Calculated properties

Task: estimate the rVV10 result for monoclinic VMo3S6Se2 (space group Pm, no. 6).
Answer: D(E) averaged from about 0.4 eV below to about 0.4 eV above E_F 0.350 states/eV per atom

Task: estimate the PBEsol result for trigonal Sn3TiS7Te (space group P3m1, no. 156).
Answer: D(E) averaged from about 0.4 eV below to about 0.4 eV above E_F 0.304 states/eV per atom

Task: estimate the r2SCAN result for the point defect Ni_Zn (site 1 of 3) in orthorhombic InZn4Pt3Sr2 (space group C222, no. 21) (sublattice concentration 1/12).
Answer: D(E) averaged from about 0.4 eV below to about 0.4 eV above E_F 0.435 states/eV per atom

Q: What does AM05 give for triclinic Al8C2S3O5 (space group P1, no. 1)?
A: The calculated energy band gap is 2.60 eV.

Task: estimate the r²SCANh result for rhombohedral ZnHg2CdS4 (space group R3m, no. 160).
Answer: calculated widest DOS gap near the Fermi level E_F 1.205 eV and calculated energy gap between occupied and unoccupied states 1.205 eV

Q: What does PBEsol give for a (11-20) film of Ni2Pt7 (parent-cubic {211} orientation, thickness of about 7 Å, with replacement of the outermost platinum by gold)?
A: The D(E) averaged from about 0.2 eV below to about 0.2 eV above E_F is 1.445 states/eV per atom, the electron spin polarization in an energy window around E_F is -37.96 % and the largest local spin magnetic moment μ_spin is 0.838 μB.

Task: estimate the HSE06+D3(BJ) result for monoclinic HfS2Cl2 (space group C2/m, no. 12).
Answer: calculated energy band gap 2.55 eV

Q: What does PBEsol give for cubic AgPtNb6 (space group Pm-3, no. 200)?
A: The D(E) averaged from about 0.4 eV below to about 0.4 eV above E_F is 1.053 states/eV per atom.

Task: estimate the HSE06 result for tetragonal SnPt9Zr2 (space group P4/mmm, no. 123).
Answer: D(E) averaged from about 0.4 eV below to about 0.4 eV above E_F 0.174 states/eV per atom

Task: estimate the vdW-DF-cx result for the point defect V_Te^{0} (site 2 of 3) in triclinic Sn2Pb2SeTe3 (space group P1, no. 1) (32-atom host supercell).
Answer: calculated energy gap between occupied and unoccupied states 0.106 eV

Task: estimate the r²SCAN+SOC result for rhombohedral TiWHf2C4(11-20) surface (space group R3m, no. 160) (thickness t = 7.9 Å).
Answer: D(E) averaged from about 0.2 eV below to about 0.2 eV above E_F 0.286 states/eV per atom

Task: estimate the SevenNet-l3i5 (machine-learned potential) result for the point defect Mo_Hf in tetragonal AlHf2Ge4 (space group P-4m2, no. 115) (sublattice concentration 1/8).
Answer: substitution energy 1.07 eV

Q: What does r²SCAN+D4 give for the point defect V_La^{0} in orthorhombic LaBaNO (space group Pca21, no. 29) (pure-element reservoirs, 32-atom supercell) (remark: doubtful: it includes the strain energy of another functional's geometry)?
A: The E_form is 8.48 eV.

Task: estimate the HSE06 result for a (110) film of BiMnO4 (about 8 Å thick, orientation given in the ordered crystal's axes, with selenium in place of the outermost oxygen).
Answer: WF 5.61 eV

Q: What does r2SCAN give for tetragonal Mn3Ba2As2O2(100) surface (space group I4/mmm, no. 139) (thickness t = 5.9 Å) (remark: not the ground state)?
A: The D(E) averaged from about 0.2 eV below to about 0.2 eV above E_F is 0.330 states/eV per atom, the electron spin polarization in an energy window around E_F is 57.96 % and the largest local spin magnetic moment μ_spin is 4.191 μB.

Task: estimate the HISS result for the (100) surface of AgNbSe3 (space group Cmcm) (3.5 Å film).
Answer: calculated energy band gap 1.70 eV

Q: What does PET-OMat-S (machine-learned potential) give for tetragonal NiCo2Fe3 (space group P4mm, no. 99)?
A: The lowest ω_opt(Γ) (< 0 if imaginary) is 80.92 cm⁻¹.

Task: estimate the r2SCAN result for the point defect Ta_Hf in rhombohedral HfBa4O6 (space group R-3c, no. 167) (sublattice concentration 1/4) (remark: doubtful).
Answer: average distance from the impurity site to the 6 nearest atoms 2.029 Å

Q: What does BLYP give for the point defect V_In^{0} in hexagonal InZr4C2Se (space group P-6m2, no. 187) (32-atom host supercell)?
A: The D(E) averaged from about 0.4 eV below to about 0.4 eV above E_F is 0.370 states/eV per atom.

Task: estimate the PBEsol result for hexagonal Ga2Au3Pd3(10-10) surface (space group P-62m, no. 189) (thickness t = 18.3 Å).
Answer: WF 4.87 eV

Task: estimate the HSE06 result for the (001) surface of Nb6Mo5Pt (space group Immm) (6.8 Å film).
Answer: WF 4.71 eV

Q: What does PET-OMat-S (machine-learned potential) give for monoclinic Cu2Pd4Ca3SrGe6 (space group Cm, no. 8)?
A: The atomic volume is 20.3 Å³ per atom.

Q: What does DD-RSH-CAM give for the point defect Mn_Ge^{0} in triclinic MnYGeO5 (space group P-1, no. 2) (32-atom host supercell)?
A: The calculated widest DOS gap near the Fermi level E_F is 3.407 eV, the calculated energy gap between occupied and unoccupied states is 3.407 eV, the M_tot per cell is 5 μB and the largest local spin magnetic moment μ_spin is 3.575 μB.

Q: What does HSE06+D3(BJ) give for monoclinic HfSSe (space group P21/m, no. 11)?
A: The calculated energy band gap is 1.29 eV.

Task: estimate the HSE06 result for triclinic ZrHf2Sc8(110) surface (space group P-1, no. 2) (thickness t = 8.6 Å) (remark: doubtful: it includes the strain energy of another functional's geometry).
Answer: surface energy σ 1.54 J m⁻²

Q: What does r2SCAN give for tetragonal ZrCu4S4(001) surface (space group I-42m, no. 121) (thickness t = 21.4 Å)?
A: The electron affinity (EA) is 4.51 eV.

Q: What does r²SCAN+SOC give for hexagonal Sc2SbSe(11-20) surface (space group P-6m2, no. 187) (thickness t = 7.9 Å) (remark: doubtful: it includes the strain energy of another functional's geometry)?
A: The surface energy σ is 0.94 J m⁻².

Task: estimate the LDA result for orthorhombic Zr15LaSi8 (space group Imm2, no. 44).
Answer: D(E) averaged from about 0.4 eV below to about 0.4 eV above E_F 0.707 states/eV per atom

Q: What does r2SCAN give for monoclinic Au2Ca3Sr4(010) surface (space group C2/m, no. 12) (thickness t = 6.2 Å)?
A: The WF is 2.67 eV.

Q: What does r2SCAN give for tetragonal Al4Co5W (space group P4/mmm, no. 123)?
A: The unit-cell edge length a is 2.768 Å, the c is 15.03 Å, the crystallographic density D_x is 8.455 g/cc, the mean nearest-neighbour distance is 2.446 Å and the min. internuclear distance is 2.420 Å.

Q: What does PBEsol+DMFT give for tetragonal NbNO (space group I41md, no. 109)?
A: The long-time d-shell moment in the paramagnet (maximum over sites) is 0.057 μB and the maximum equal-time d-shell moment is 1.445 μB.

Q: What does optPBE-vdW give for orthorhombic GaMn4Ge (space group Cmcm, no. 63)?
A: The D(E) averaged from about 0.4 eV below to about 0.4 eV above E_F is 1.095 states/eV per atom, the electron spin polarization in an energy window around E_F is -25.61 % and the largest local spin magnetic moment μ_spin is 3.225 μB.